Calculated properties

| Crystal | Symmetry | System | Theory | Remark | Result |
|---|---|---|---|---|---|
| a-In-Zn-O (cation ratio In:Zn = 1:2) | - | Zn atom (bonded to 4 O; to 5 O without the defect; 3.35 Å from the defect) at interstitial H (charge -1; as a hydroxyl; nearest metals Zn at 2.5 Å, Zn at 2.7 Å, In at 2.8 Å, Zn at 2.8 Å and In at 3.1 Å) | HSE06 on r2SCAN geometries | such values missed their lab check; a learned potential made the glass; it may ionize in a larger cell; metals trap two of the electrons, and in HSE06 such forms are almost never as stable as charge +1; includes a lasting rearrangement of the glass | zinc-67 quadrupolar coupling C_Q 25.0 MHz |
| pristine Co(0001) | - | ordered monolayer of the carboxylic acid C12H22O2 (R-COOH → RCOO* + ½ H2, R = undec-10-enyl), 4.76 molecules per nm², 1 per cell | optB88-vdW on rev-vdW-DF2 geometries | not checked against measurements; uncertain by about 0.2 μB | adsorption-induced change in the spin magnetic moment of the ferromagnetic slab -0.1 μB per molecule |
| near-surface O out-diffusion in Ru(10-10) | - | the most weakly bound atom of an adsorbed layer of 14.4 O atoms/nm² (10 per cell), with the others left on the surface, from its most stable site up to 2.15 Å deep to that on the surface | rev-vdW-DF2 + harmonic transition-state theory | not checked against measurements | rate constant at 200 °C expressed as log₁₀(k/s⁻¹) 4.2; rate constant at 300 °C expressed as log₁₀(k/s⁻¹) 5.8; rate constant at 400 °C expressed as log₁₀(k/s⁻¹) 6.9 |
| a free-standing (001) film of 6 cation layers cut from polar orthorhombic (Pca21) ZrO2 | - | polar axis c, 1×2 cell, with 2 × (OH⁻ added on the positive face and H⁺ added on the negative face), doped with 1 La for Zr and 1 F for O per 53 Å² cell, dopants in the outermost cation layer at the polarization's positive face | LDA on r2SCAN+rVV10 geometries | the same calculation in r2SCAN+rVV10 missed its lab check; includes a rearrangement of a face with the dopants in the middle | segregation energy relative to the film center (negative if favorable) -0.950 eV per La |
| wurtzite AlN | P63mc | Zr on Al's site next to Zr on Al's site, in its lowest form at each charge | HSE | the spin is unsure; not checked against measurements | acceptor level (0/-1) above Ev 4.75 eV; pressure coefficient of ε(0/-1) − EV 6 meV/GPa; pressure coefficient of the energy separation from the (0/-1) level up to the CBM 38 meV/GPa |
| gas-phase formation of H⁻ and SnH(CO) from the loosely held adduct SnH2(CO)⁻ | - | - | ωB97M-V//ωB97X-D3(BJ) | not checked against measurements | ΔE of dissociation at 0 K 2.65 eV |
| amorphous HfO2 with 6.7 OH per nm², then modified (added HCl: 5.0 per nm²) | - | recoil ejection of HfCl3 from the surface, kick along the outward normal to the group HfCl3 as a whole with ligands that it shared with its neighbours, which has 4 Hf-O and 1 Cl-Hf bonds to the surface and whose Hf lies 1.85 Å below the highest atom, 1.19 nm² cell at 0 K, one trajectory after a recoil of 8.154 eV, the departing fragment being the kicked atoms with any ligands that hung on them, less any that have broken away | r2SCAN molecular dynamics | may be off, as the trajectory didn't conserve energy well; a learned potential made the glass | magnetic moment within the departing fragment's atomic spheres at 23.8 fs 0.00 μ_B; magnetic moment within the departing fragment's atomic spheres at 50.8 fs 0.00 μ_B; magnetic moment within the departing fragment's atomic spheres at 88.3 fs 0.00 μ_B; magnetic moment within the departing fragment's atomic spheres at 134.8 fs 0.00 μ_B; magnetic moment within the departing fragment's atomic spheres at 200.8 fs 0.00 μ_B; magnetic moment within the departing fragment's atomic spheres at 274.44 fs 0.00 μ_B |
| C1 Ti1 | No. 225 | interstitial N (N_i) diffusion, at rest N takes a site of C and pushes that atom out, under 1 bar of N2, as if the solution stayed dilute and no compound formed | r2SCAN + harmonic transition-state theory | not checked against measurements; the lowest interstitial has a host atom off its site, which may take a high barrier to reach; in the undisturbed crystal it would dissolve less, bind to vacancies much more strongly and perhaps move faster | log₁₀ of the permeability Φ (atoms m⁻¹ s⁻¹) at 100 °C -38.3; log₁₀ of the permeability Φ (atoms m⁻¹ s⁻¹) at 400 °C -13.2; log₁₀ of the permeability Φ (atoms m⁻¹ s⁻¹) at 800 °C -1.5 |
| amorphous In-Ga-Zn oxide (In:Ga:Zn = 1:4:1) | - | Ga atom (bonded to 4 O; 4.00 Å from the defect) at interstitial H (charge -1; as H on metal; nearest metals In at 1.9 Å, In at 2.1 Å, Ga at 2.8 Å, In at 3.0 Å and Ga at 3.0 Å) | HSE06 on r2SCAN geometries | such values missed their lab check; a learned potential made the glass; usually not the lowest form at this charge | ⁷¹Ga QCC (C_Q) 15.1 MHz |
| Ir(CH2CHCH2)3 on O-precovered Ir(111) (7.4 O/nm²) | - | 1.61 nm² cell | optB88-vdW//rev-vdW-DF2 | the same calculation in rev-vdW-DF2 missed its lab check on clean surfaces; it binds differently on the clean surface | ΔΔE_ads vs. clean surface (positive = weaker binding) -0.05 eV |
| aqueous conversion of [VO(C2H5O7P2)(OH)(H2O)2]²⁻ (distorted octahedral, doublet, ligand bound by 2 phosphoryl O, protonated at alcohol O and phosphoryl O) to [VO(C2H5O7P2)(OH)(H2O)]²⁻ (square pyramidal, doublet, ligand bound by 2 phosphoryl O, protonated at alcohol O and phosphoryl O) | - | balanced by liquid water; ligand, in any protonation state: 1-hydroxyethane-1,1-diphosphonate | r2SCAN-D4/SMD//B3LYP-D4 with no outer waters | not checked against measurements | standard-state Gibbs free energy change (25 °C) 4.7 kJ/mol |
| fragmentation Ta(CH3OH)(CH3O)4(NH)(a) → Ta(CH3O)4(NH)(a) + CH3OH(a) on (10-11)-oriented ε-TaN with nitrogen termination | - | - | rev-vdW-DF2 | this method missed its lab check; an earlier saddle may be higher; no saddle was found on the path | forward barrier on the proposed reaction coordinate, measured from the adsorbed reactant 0.05 eV |
| a-Ga-Zn-O (cation ratio Ga:Zn = 1:2) | - | Zn atom (with a share of the trapped electrons; neighbours O at 2.02, 2.06 and 2.10 Å; nearest metal Ga at 2.44 Å; 3.83 Å from the defect) at interstitial H (charge -1; as a hydroxyl; nearest metals Ga at 2.3 Å, Ga at 2.5 Å, Ga at 2.5 Å, Zn at 3.0 Å and Zn at 3.5 Å) | r²SCAN | a learned potential made the glass; metals trap two of the electrons, and in HSE06 such forms are almost never as stable as charge +1 | additional s electron count in the atom's sphere compared with its defect-free value 0.06 |
| In1 N1 | - | vacancy on N's site, charge +1, no free-carrier scattering, 1e20 defects/cm³ | HSE06 (partly with r2SCAN force constants) + T-matrix and Boltzmann transport | the same calculation in r2SCAN missed its lab check on dopants that give free carriers; the defect's scattering is probably a little low; a lower structure may have been missed; this charge state may not be the stable one | avg. phonon-defect relaxation rate 1/τ_def (f = 0.5 THz) 0.041 ns⁻¹; avg. phonon-defect relaxation rate 1/τ_def (f = 1 THz) 1.2 ns⁻¹; avg. phonon-defect relaxation rate 1/τ_def (f = 1.5 THz) 100 ns⁻¹; avg. phonon-defect relaxation rate 1/τ_def (f = 2 THz) 93 ns⁻¹; avg. phonon-defect relaxation rate 1/τ_def (f = 3 THz) 52 ns⁻¹; avg. phonon-defect relaxation rate 1/τ_def (f = 4 THz) 61 ns⁻¹ |
| gaseous Cu(nacnac)(PH3) | - | name: (N,N'-dimethyl-2,4-pentanediiminato)(phosphine)copper | binary-encounter-Bethe (BEB) theory on G0W0 levels//ωB97X-D3(BJ) | not checked against measurements | electron-impact total ionization cross section (TICS) at 50 eV 31.2 Å²; electron-impact total ionization cross section (TICS) at 70 eV 33.2 Å²; electron-impact total ionization cross section (TICS) at 100 eV 32.7 Å²; electron-impact total ionization cross section (TICS) at 200 eV 26.9 Å²; electron-impact total ionization cross section (TICS) at 500 eV 16.5 Å²; electron-impact total ionization cross section (TICS) at 1000 eV 10.2 Å² |
| Y-substituted AlN in the layered hexagonal phase, kept flat, with Y at 33.3% cation-site occupancy | - | clamped to the wurtzite phase's (0001) plane at +2% biaxial strain, one quasi-random Al32Y16N48 cell | r2SCAN+rVV10 | - | V per cation 23.90 Å³; ratio of the c to the a lattice parameter 1.389; mean in-plane stress (tensile positive) -10.1 GPa |
| amorphous 2:1:3 indium-gallium-zinc oxide | - | Zn atom (bonded to 4 O; 2.73 Å from the defect) at interstitial H (charge -1; as H on metal; nearest metals Zn at 1.7 Å, In at 1.8 Å, Zn at 2.7 Å, Zn at 2.8 Å and Zn at 3.0 Å) | HSE06 on r2SCAN geometries | such values missed their lab check; a learned potential made the glass; usually not the lowest form at this charge; includes a lasting rearrangement of the glass | zinc-67 quadrupolar coupling C_Q 28.3 MHz |
| Mo(cyclo-CCHCHCHCHCH)* → Mo* + cyclo-CCHCHCHCHCH* on Mo(321) | - | - | harmonic transition-state theory on rev-vdW-DF2 | this method missed its lab check on barriers; an adsorbate's ring lies on the surface, and has nearly left its metal; the barrier may be far too high, as the path may not begin at the reactant's lowest pose | decadic logarithm of the forward rate coefficient in s⁻¹ at 200 °C -1.1; decadic logarithm of the forward rate coefficient in s⁻¹ at 300 °C 1.3; decadic logarithm of the forward rate coefficient in s⁻¹ at 400 °C 3.0 |
| Ga1 P1 | - | O_P-Mg_Ga associate, charge 0, atom: O with 1 Mg at 2.10 Å and 3 Ga at 2.13 to 2.14 Å, part of the defect | HSE06 ΔSCF on r2SCAN geometries | such values missed their lab check; one k-point can split like atoms by about 0.3 eV | O 1s core-level shift with respect to O_P in the +1 charge state 0.10 eV |
| O vacancy with 2 N in place of 2 O beside it near the interface of amorphous HfO2 on monolayer WS2 | - | 1.1 Å into the amorphous HfO2 from interface 1 | TASK | one site in one model; a metastable level in HSE06; includes a wider rearrangement of the stack; the same calculation in HSE06 missed its lab check | ε(+1/0) − E_VBM (monolayer WS2) 0.20 eV |
| As-vacancy defect close to the Al2O3-on-InAs(001) interface (InAs termination: In) | - | 8.2 Å into the InAs from interface 2, the lower cation-terminated (001) face of InAs against Al2O3, at a site bonded to 4 In | HSE | one site in one model | total spin magnetisation in charge state +3 0.00 μ_B; smallest In-In interatomic distance across the vacant site (charge state +3) 5.20 angstrom |
| diffusion of the pair of substitutional P and a vacancy on Al sites along the Σ5 (310)[001] symmetric tilt grain boundary in CsCl-type IrAl | - | - | r²SCAN | not checked against measurements; a path might leave an antisite behind | migration barrier along [1-30] 4.26 eV; lowest activation energy for migration along the boundary minus that in the bulk -1.09 eV; migration barrier in the easiest direction minus the bulk's, plus the segregation energy -2.81 eV |
| amorphous 1:1:2 indium-gallium-zinc oxide | - | O atom (neighbours Zn at 1.98 Å (which has 4 O), Zn at 2.01 Å (2 O), In at 2.19 Å (6 O), In at 2.26 Å (5 O); 2.77 Å from the defect) at an O vacancy with one H 2.1 Å away (charge 0; as H on metal; the missing O was bonded to 1 In, 1 Ga and 2 Zn; the metals nearest to the vacant site are Zn at 1.6 Å, Zn at 1.9 Å, In at 2.2 Å, Ga at 3.0 Å and Ga at 3.5 Å) | LAK on r2SCAN geometries | a learned potential made the glass; it may ionize in a larger cell; this form is never the stable one in HSE06 | s-orbital spin population in the atom's PAW sphere 0.003 electrons; p component of the local spin magnetization in the PAW sphere 0.036 electrons |
| a-Ga-Zn-O (cation ratio Ga:Zn = 5:1) | - | O atom (neighbours Ga at 1.94 Å (which has 3 O), Zn at 2.01 Å (4 O), Ga at 2.03 Å (4 O), Ga at 2.05 Å (5 O); 2.3 Å from the defect) at an O vacancy (charge 0; the missing O was bonded to 3 Ga; nearest metals Ga at 1.5 Å, Ga at 1.6 Å, Ga at 2.1 Å, Ga at 3.6 Å and Ga at 3.7 Å) | HSE06 ΔSCF on r2SCAN geometries | not checked against measurements; a learned potential made the glass | O 1s BE shift vs. mean O BE of the defect-free film -0.07 eV |